Calculated properties

crystal	system	functional	remark	adsorption energy before reaction (negative if bound) [eV]	reaction energy from the separated reactants to the separated products [eV]	ΔE from separated reactants to adsorbed products, prior to desorption [eV]	product desorption energy [eV]
H-terminated Si(100)-(2×1), one H per dimer atom	etch step (*Si)2(*SiH)SiH + HF(g) → (*Si)2(*SiH)SiF + H2(g) (HF replacing H), cell area 1.18 nm²	ωB97M-V//r2SCAN+rVV10	not checked against measurements	-0.21	-0.94	-1.01	0.07